DFT results

Be3Ba3As2PH3 (#146) / GGA-PBEsol / static dielectric constant κ 14.7